- porous OSG low-k dielectric (SiCOH) with Si:CH3 = 3:2 (represented by Si27C18O45H54), one H2O molecule, one amorphous cell, at the diffusion path's bottleneck, nearest atom 1.65 Å from its center in the gas-free matrix, minimum penetrant–matrix distance H–H 2.36 Å: transition-state theory on r2SCAN+rVV10 (remark: this method missed its lab check on average over such films; the glass is a bond-switching model; may hold only below about 10^5 Pa; a lower path may be missing; uncertain by an order of magnitude or more; a real film may be far more permeable) log10 of the permeability in mol/(m s Pa) (that cell's, dilute gas, 25 °C) -11.2
- densified vitreous SiO2, one H2O molecule: transition-state theory on r2SCAN on r2SCAN+rVV10 geometries (remark: not checked against measurements; the glass is a bond-switching model; may hold only below about 10^5 Pa; uncertain by an order of magnitude or more; a real film may be far more permeable; in some cells a lower path may be missing) log10 of the permeability in mol/(m s Pa) (dilute gas, 25 °C, median over 5 cells) -32.1